The (010) facet of titanium monosilicide (TiSi) (Cmmm) (10.3 Å thick film) was studied in WC (remark: doubtful: it includes the strain energy of another functional's geometry), where its surface energy per unit area equals 1.36 J m⁻². Bismuth at the silicon position (site 2 of 2) in ordered Ge₀.₅Si₂.₅N₄ (I-4) (sublattice concentration 1/20) was studied in PBE, where its ΔE_sub equals 6.34 eV. O substituting for N (next to 6 Hf) in Hf3ZrN4 (Pm-3m) (1 in 16) was studied in PBE, where its electronic density of states near the Fermi level (within about 0.4 eV) equals 0.293 states/eV per atom. Lead at the hafnium position (next to 3 C and 3 N) in Hf₂CrCN₂ (P3m1) (12.5% Pb doping) was studied in PBEsol, where its electronic density of states near the Fermi level (within about 0.4 eV) equals 0.302 states/eV per atom, its spin polarization near the Fermi level equals 0.98 %, its total magnetic moment per cell equals 9.005 Bohr magnetons and its maximum atom-resolved spin moment equals 1.976 Bohr magnetons. Within r²SCAN, germanium at the arsenic position in lutetium arsenate (LuAsO₄) (I4₁/amd) (sublattice concentration 1/8) is found to have a ΔE_sub of 1.54 eV. Within PBEsol, Ni₃FeAg₂O₈ (R-3m) is found to have a heat of formation of -0.76 eV per atom. Within rev-vdW-DF2, AlCrO₂Cl₂ (Pmm2) is found to have a lattice constant a of 3.160 angstrom, a unit-cell edge length b of 3.770 angstrom and a unit-cell edge length c of 7.746 angstrom. Within PBE+D3(BJ), a sheet of zirconium nitride bromide (ZrNBr) (Pmmn) (thickness 1 layer) is found to have an average electron effective mass of 0.32 m_e.